Calculated properties

Sn3InO (space group Pm-3m) by HSE06 hybrid DFT => density of states within about 0.4 eV of the Fermi level 0.321 states/eV per atom
TiHgSe2 (space group R3m) by DFT (PBEsol) => elastic constant C44 -0.94 GPa
Ba2LaBiO6 (space group C2/m) by DFT (PBEsol) => energy of formation -2.4 eV/atom
InSeS (space group P21/c) by DFT (PBEsol) => bulk modulus 30 GPa
GaAl4N5 (space group R3m) by DFT (PBEsol) (remark: without LO-TO splitting) => top optical phonon 837 cm-1
Zn3SSeTe (space group Imm2) by Stillinger-Weber (force field) => bulk modulus 86 GPa
Ti2Nb5 (space group R-3m) by HSE06 hybrid DFT (remark: without LO-TO splitting) => top optical phonon 234 cm-1
HfGeSi2O8 (space group Immm) by WC => volume 10 Å³/atom